{"formula": "Cl2 F1 Ge1 Tl1", "sg": "P2₁/m, No. 11", "xc": "r²SCAN+rVV10", "minimum germanium–fluorine bond distance d_min [Å]": 1.81, "minimum germanium–chlorine bond distance d_min [Å]": 2.36, "minimum thallium–fluorine bond distance d_min [Å]": 2.81}
{"formula": "F4 K2 Pd1", "sg": "C2/m, No. 12", "xc": "r2SCAN", "minimum palladium–fluorine bond distance d_min [Å]": 1.97, "minimum potassium–fluorine bond distance d_min [Å]": 2.67}